Calculated properties

crystal	case	theory	remark	result
O-site N in amorphous In-Ga mixed oxide ([In]:[Ga] = 3:1)	where the host O had one 1.93 Å bond to Ga and three bonds to In of 2.14, 2.16 and 2.27 Å	r2SCAN meta-GGA	a learned potential made the glass; not checked against measurements, and a related check on crystals missed; a single hole may be bound too weakly; one site in one model	(+/0) CTL below the CBM 0.25 eV; (0/−) CTL below the CBM 0.70 eV; (+/0) CTL above the VBM 1.07 eV; (0/−) CTL above the VBM 0.62 eV
interstitial O in amorphous In-Ga oxide (In:Ga = 1:2)	at a site where it rests at charge 0 as a peroxide ion, with O bonded to Ga at 1.93 Å, In at 2.58 Å, and O bonded to In at 2.09 Å, In at 2.22 Å	HISS	a learned potential made the glass; not checked against measurements, and a related check on crystals missed; a single hole may be bound too weakly; one site in one model	(0/−) CTL below the CBM 0.80 eV; (−/2−) CTL below the CBM 2.10 eV; (0/−) CTL above the VBM 2.92 eV; (−/2−) CTL above the VBM 1.63 eV
F on O's site in amorphous In-Zn oxide (In:Zn = 1:3)	at an O site originally bonded to Zn at 1.95 Å, Zn at 2.00 Å, Zn at 2.03 Å, In at 2.05 Å	HSE06 hybrid DFT	a learned potential made the glass; not checked against measurements; one site in one model; includes a lasting rearrangement of the glass	(+/−) CTL below the CBM -1.42 eV
O-site F in amorphous In-Zn mixed oxide ([In]:[Zn] = 2:1)	where the host O had one 1.90 Å bond to Zn and two bonds to In of 2.05 and 2.08 Å	r2SCAN meta-GGA	a learned potential made the glass; not checked against measurements; one site in one model; the ion has left its site, so it's more like an interstitial near a neutral vacancy; in a larger cell the conduction band may take its electrons; includes a lasting rearrangement of the glass	(+/−) CTL below the CBM -1.11 eV
interstitial O₂ in low-density a-InGaZnO₄ (4.75 g/cm³)	void-adjacent site where it sits as triplet O₂ in charge state 0, neither O bonded to a metal	r2SCAN meta-GGA	a learned potential made the glass; not checked against measurements, and a related check on crystals missed; one site in one model; in a larger cell the conduction band may take its electrons	(0/2−) CTL below the CBM 0.13 eV; (−/2−) CTL below the CBM -0.03 eV
interstitial oxygen in amorphous In₂O₃	site where the 0 charge state forms a peroxide anion, one O coordinated to three In at 2.17, 2.46 and 2.46 Å, the other to two In at 2.12 and 2.22 Å	HISS	a learned potential made the glass; not checked against measurements, and a related check on crystals missed; a single hole may be bound too weakly; one site in one model; includes a lasting rearrangement of the glass	(0/−) CTL below the CBM 0.12 eV; (−/2−) CTL below the CBM 1.24 eV; (0/−) CTL above the VBM 2.80 eV; (−/2−) CTL above the VBM 1.68 eV
oxygen interstitial defect in a-In-Zn-O, In/Zn = 1/1	at a site where it rests at charge 0 as a peroxide ion, with O bonded to Zn at 2.08 Å, In at 2.18 Å, and O bonded to Zn at 1.96 Å, In at 2.19 Å, Zn at 2.36 Å	DD-PBE0	a learned potential made the glass; not checked against measurements, and a related check on crystals missed; a single hole may be bound too weakly; one site in one model	(0/−) CTL below the CBM 0.50 eV; (−/2−) CTL below the CBM 1.43 eV; (0/−) CTL above the VBM 2.26 eV; (−/2−) CTL above the VBM 1.33 eV
B-site Sb substitutional in a freestanding hexagonal BN sheet	-	HSE06 hybrid DFT	the conduction band edge is a weakly bound state; a charge is only barely stable; such values missed their lab check	(0/−) CTL below the CBM 0.09 eV
F on O's site in amorphous In-Ga oxide (In:Ga = 1:1)	mean over sites	HSE06 hybrid DFT	a learned potential made the glass; not checked against measurements; some sites trap no further electrons; some of its traps are shallow in r2SCAN, and may ionise in a larger cell	(+/−) CTL below the CBM -0.77 eV
V_O in a-In-Ga-Zn-O (In:Ga:Zn = 1:1:2)	sample-averaged	DD-PBE0	a learned potential made the glass; not checked against measurements	(+2/0) charge transition level below the conduction band minimum, between the most stable site of each charge state 0.37 eV
F on O's site in amorphous In-Ga-Zn oxide (In:Ga:Zn = 2:1:3)	at an O site originally bonded to Ga at 1.86 Å, Zn at 1.99 Å, Zn at 2.07 Å, In at 2.24 Å	HISS	a learned potential made the glass; not checked against measurements; one site in one model	(+/−) CTL below the CBM -0.29 eV
oxygen interstitial defect in a-In-Zn-O, In/Zn = 1/2	at a site where it rests at charge 0 as a peroxide ion, with O bonded to Zn at 1.97 Å, Zn at 2.08 Å, and O bonded to In at 2.13 Å, In at 2.23 Å, Zn at 2.42 Å	HISS	a learned potential made the glass; not checked against measurements, and a related check on crystals missed; a single hole may be bound too weakly; one site in one model	(0/−) CTL below the CBM 0.43 eV; (−/2−) CTL below the CBM 1.06 eV; (0/−) CTL above the VBM 2.50 eV; (−/2−) CTL above the VBM 1.88 eV
interstitial H in amorphous In-Ga-Zn oxide (In:Ga:Zn = 3:1:1)	mean over sites	r2SCAN meta-GGA	a learned potential made the glass; not checked against measurements; the RPA puts such levels lower in energy; some of its traps are shallow in r2SCAN, and may ionise in a larger cell	(+/−) CTL below the CBM -1.09 eV; EC − ε(+1/-1) after any downhill hop in each charge state -1.09 eV
O-site Cl in amorphous In-Zn mixed oxide ([In]:[Zn] = 5:1)	at an O site with original In–O bond lengths of 2.04, 2.11 and 2.15 Å	r2SCAN meta-GGA	a learned potential made the glass; not checked against measurements; one site in one model; in a larger cell the conduction band may take its electrons; includes a lasting rearrangement of the glass	(+/−) CTL below the CBM -1.77 eV
N occupying the oxygen site in amorphous 1:4:1 In-Ga-Zn oxide	O site with initial bond lengths O–Zn = 1.96 and 1.98 Å, O–Ga = 2.02 Å, O–In = 2.17 Å	HSE06 hybrid DFT	a learned potential made the glass; not checked against measurements, and a related check on crystals missed; a single hole may be bound too weakly; one site in one model; includes a lasting rearrangement of the glass	(+/0) CTL below the CBM 0.60 eV; (+/0) CTL above the VBM 2.39 eV
N occupying the oxygen site in amorphous 1:3:2 In-Ga-Zn oxide	on a threefold-coordinated O site with Ga (1.86, 1.89 Å) and In (2.19 Å) neighbors in the pristine host	r2SCAN meta-GGA	a learned potential made the glass; not checked against measurements, and a related check on crystals missed; a single hole may be bound too weakly; one site in one model; includes a lasting rearrangement of the glass	(+/0) CTL below the CBM 0.75 eV; (+/0) CTL above the VBM 0.88 eV